Computed values

formula, system, method, remark, result
near-interface Al vacancy in Al2O3/Al0.25Ga0.75N(0001), "6.0 Å into the Al0.25Ga0.75N from interface 1, the Ga face, (0001), of Al0.25Ga0.75N against Al2O3, at a site bonded to 4 N", HISS, one site in one model; the defect moves or rebonds away from this site; the same calculation in HSE06 missed its lab check, effective correlation energy U for defect charge q = +3 0.84 eV
In interstitial near the amorphous Al2O3/amorphous InGa3Zn2O8 interface, "2.8 Å into the amorphous InGa3Zn2O8 from interface 1, bonded to 6 O at charge +3, bonded to 1 Ga + 3 O at charge +1", hybrid DFT (HSE06), one site in one model; includes a wider rearrangement of the stack; not converged with the cell's size; this method missed its lab check, effective correlation energy U for defect charge q = +2 -0.45 eV
P-site vacancy close to the Al2O3/InP(001) interface (In-terminated substrate), "7.9 Å into the InP from interface 2, the lower cation-terminated (001) face of InP against Al2O3, at a site bonded to 4 In", DFT (r2SCAN), one site in one model; the same calculation in HSE06 missed its lab check, effective correlation energy U for defect charge q = +2 -0.28 eV; effective correlation energy U for defect charge q = +1 0.93 eV; effective correlation energy U for defect charge q = 0 -0.18 eV; effective correlation energy U for defect charge q = -1 0.84 eV
S on O's site near the interface of amorphous HfO2 on monolayer MoS2, "1.2 Å into the amorphous HfO2 from interface 1, at a site bonded to 3 Hf", HSE06+D3(BJ), one site in one model; includes a wider rearrangement of the stack; not converged with the cell's size; this method missed its lab check, effective correlation energy U for defect charge q = +5 0.16 eV; effective correlation energy U for defect charge q = +4 1.64 eV; effective correlation energy U for defect charge q = +3 -1.54 eV; effective correlation energy U for defect charge q = +2 1.13 eV
model 3 of an O vacancy near the interface of SiO2 on polar 4H-SiC faces, "0.8 Å into the amorphous SiO2 from interface 1, the Si face, (0001), of 4H-SiC against SiO2, at a site bonded to 2 Si", DFT (r2SCAN), one site in one model; the carrier is trapped on other atoms nearby; the same calculation in HSE06 missed its lab check, effective correlation energy U for defect charge q = 0 4.38 eV
In vacancy near the interface of pseudomorphic In0.5Ga0.5As on InP(001), "5.1 Å into the In0.5Ga0.5As from interface 1, at a site bonded to 4 As", DFT (r2SCAN), one site in one model; the defect moves or rebonds away from this site; not converged with the cell's size; the same calculation in HSE06 missed its lab check, effective correlation energy U for defect charge q = +2 -0.45 eV; effective correlation energy U for defect charge q = +1 0.97 eV; effective correlation energy U for defect charge q = 0 -0.57 eV
near-interface O vacancy in GeO2/Ge(110), "0.3 Å into the amorphous GeO2 from interface 1, at a site bonded to 2 Ge", DFT (r2SCAN), one site in one model; the carrier is trapped on other atoms nearby; a charge may be bound only by the small cell; the same calculation in HSE06 missed its lab check, effective correlation energy U for defect charge q = -1 -2.59 eV
interstitial O in a-InGaZnO4 cooled at a rate of 270 K ps⁻¹, "at a site where it rests at charge 0 as a peroxide ion, with O bonded to Zn at 1.94 Å, Zn at 1.98 Å, and O bonded to Zn at 1.93 Å, In at 2.15 Å", DD-PBE0, "a learned potential made the glass; not checked against measurements, and a related check on crystals missed; a single hole may be bound too weakly; one site in one model; includes a lasting rearrangement of the glass", defect correlation energy U_eff -0.35 eV
interstitial oxygen in amorphous indium gallium zinc oxide (In:Ga:Zn = 5:1:6), "at a site where it rests at charge 0 as a peroxide ion, with O bonded to Zn at 1.97 Å, Zn at 1.99 Å, and O bonded to In at 2.15 Å, In at 2.24 Å", DD-PBE0, "a learned potential made the glass; not checked against measurements, and a related check on crystals missed; a single hole may be bound too weakly; one site in one model; includes a lasting rearrangement of the glass; a lower form of another sort isn't counted", defect correlation energy U_eff -1.45 eV
V_As defect in the vicinity of the interface between Al2O3 and the Ga-terminated (001) surface of GaAs, "4.7 Å into the GaAs from interface 1, the upper cation-terminated (001) face of GaAs against Al2O3, at a site bonded to 4 Ga", DFT (r2SCAN), one site in one model; the same calculation in HSE06 missed its lab check, effective correlation energy U for defect charge q = +1 0.91 eV; effective correlation energy U for defect charge q = 0 0.01 eV
"Si vacancy near the interface in a HfO2/SiO2/Si0.75Ge0.25(001) stack, Si0.75Ge0.25 strained to Si", "4.5 Å into the Si0.75Ge0.25 from interface 4, the lower (001) face of Si0.75Ge0.25 against SiO2, at a site bonded to 1 Ge + 3 Si", TASK, one site in one model; includes a wider rearrangement of the stack; not converged with the cell's size; the same calculation in HSE06 missed its lab check, effective correlation energy U for defect charge q = +1 0.30 eV; effective correlation energy U for defect charge q = 0 0.42 eV; effective correlation energy U for defect charge q = -1 0.50 eV
O vacancy in the interface region of SiO2 on relaxed Si0.5Ge0.5(001), "3.1 Å into the amorphous SiO2 from interface 1, at a site bonded to 2 Si", hybrid DFT (HSE06), one site in one model; not converged with the cell's size; this method missed its lab check, effective correlation energy U for defect charge q = +1 -1.99 eV
interstitial H near the interface of pseudomorphic Ge on Si(001), "6.8 Å into the Si from interface 1, bonded to 2 Si at charge +1, bonded to 1 Si at charge -1", TASK, one site in one model; the same calculation in HSE06 missed its lab check, effective correlation energy U for defect charge q = 0 -0.17 eV
O interstitial near the amorphous ZrO2/amorphous Al2O3 interface, "2.6 Å into the amorphous Al2O3 from interface 2, bonded to 2 Al + 1 O at charge +2, bonded to 3 Al at charge -2", HISS, one site in one model; the same calculation in HSE06 missed its lab check, effective correlation energy U for defect charge q = +1 -0.76 eV
H interstitial defect in the vicinity of the orthorhombic Hf0.5Zr0.5O2(100)/a-Al2O3 interface, "3.6 Å into the amorphous Al2O3 from interface 1, bonded to 1 O at charge +1, bonded to 2 Al at charge -1", hybrid DFT (HSE06), one site in one model; includes a wider rearrangement of the stack; this method missed its lab check, effective correlation energy U for defect charge q = 0 -3.21 eV